r²SCAN predicts that Li in an interfacial interstitial site of the Si₀.₇₅Ge₀.₂₅/Si(001) heterostructure (1.69×10¹⁴ per cm²) (remark: the alloy is an ordered stand-in) has an energy relative to the main interface site (as an interstitial, in the interior of Si) of 0.06 eV, an energy relative to the main interface site (as an interstitial, in the interface) of 0.00 eV and an energy relative to the main interface site (as an interstitial, in the interior of Si0.75Ge0.25) of -0.01 eV. r²SCAN predicts that F as an interstitial at the interface of Al(001) on Si(001) (1.69×10¹⁴ per cm²) (remark: another sort of site lies lower; the contact is strongly strained; a lone dopant may differ; an idealized interface; this method failed its lab check) has an energy relative to the main interface site (as an interstitial, in the interior of Si) of 2.29 eV, an energy relative to the main interface site (as an interstitial, in the interface) of 0.00 eV, an energy relative to the main interface site (as an interstitial, in the interior of Al) of 1.76 eV and an energy relative to the main interface site (in place of Al, in the interior of Al) of 1.37 eV.